Simulation summary

Compound & Symmetry & Method & Density [g/cm³] & Mean distance to the nearest neighbour [Å] & Lattice constant a [Å] & Lattice constant c [Å] & Mean distance from Ta to its 10 nearest neighbours [Å] & Mean distance from Nb to its 10 nearest neighbours [Å] \\
\hline
TaNb3Zn4 & I4mm & r2SCAN & 8.987 & 2.758 & 4.838 & 11.39 & 2.807 & 2.812 \\